Calculations on TiSi$_2$(C54)(001), rearranged from the bare surface, at 5.1 adsorbed O per nm² (1.57 nm² cell) with rev-vdW-DF2//r²SCAN+rVV10 (remark: a rebuilt layer, which a real surface needn't reach) yield a work function of 4.76 eV and a work function change relative to the unmodified surface of 0.18 eV.